Simulation summary

formula, space group, system, method, E_form [eV]
La3Sc2Ge3, P63/mcm, "neutral Ge-on-Sc antisite, 32-atom cell, from the pure elements", r²SCAN, 0.15
Al2CaS2Se2, Cccm, "neutral Se vacancy defect (Vac_Se), 56-atom supercell, elemental reference states", PET-MAD-S 1.6 (machine-learned potential), 3.77
Hf5AlSn2 intermetallic, C2/c, "neutral Hf vacancy defect (Vac_Hf) (15-fold site), 32-atom supercell, elemental reference states", r²SCAN, 2.66
RbAuCdS2, Pcca, "neutral S vacancy, 40-atom cell, from the pure elements", HSE, 2.18